First-principles data

We ran DFT-r2SCAN on Rh2O3 [Pbcn] and found that its C44 is 161 GPa, its C55 is 110 GPa and its C66 is 109 GPa. We ran DFT-r2SCAN on Ni2GeSi [Pmn21] and found that its C11 is 208 GPa, its C12 is 164 GPa, its C13 is 133 GPa, its C22 is 252 GPa, its C23 is 105 GPa and its C33 is 224 GPa. When AsAuTe [No. 29] is calculated with r2SCAN+rVV10, the C11 is 30.0 GPa, the C12 is 20.8 GPa, the C13 is 30.6 GPa, the C22 is 149 GPa, the C23 is 24.6 GPa and the C33 is 121 GPa. When Ga₃HfSc [No. 63] is calculated with DFT-r2SCAN, the C44 is 67.5 GPa, the C55 is 100 GPa and the C66 is 76.9 GPa. When Li₇Nb₈O₂₄ [No. 1] is calculated with DFT-r2SCAN, the C24 is 7.3 GPa, the C25 is -3.1 GPa, the C26 is -8.9 GPa, the C34 is 1.5 GPa, the C35 is -2.8 GPa and the C36 is -9.7 GPa. When Nb₁₄PtSn [No. 65] is calculated with DFT-r2SCAN, the C44 is 60.8 GPa, the C55 is 33.8 GPa and the C66 is 44.6 GPa. We ran r2SCAN+rVV10 on P₄O₆ (phosphorus trioxide) [No. 11] (remark: elastically unstable) and found that its C46 is 7.8 GPa. We ran DFT-r2SCAN on Al₂HfO₅ [No. 63] and found that its C44 is 88.3 GPa, its C55 is 117 GPa and its C66 is 66.9 GPa. When CaSb₄Sr [No. 6] is calculated with r2SCAN+rVV10, the C46 is -0.1 GPa. We ran DFT-r2SCAN on RuSiZr [No. 189] and found that its C11 is 346 GPa, its C12 is 124 GPa, its C13 is 150 GPa, its C33 is 289 GPa and its C44 is 127 GPa. We ran DFT-r2SCAN on O₄PtSr₂ [No. 55] and found that its C44 is 43.3 GPa, its C55 is 52.6 GPa and its C66 is 48.5 GPa. We ran DFT-r2SCAN on Pt8Ge [I4/mmm] and found that its C11 is 341 GPa, its C12 is 194 GPa, its C13 is 233 GPa, its C33 is 290 GPa, its C44 is 66.8 GPa and its C66 is 24.9 GPa.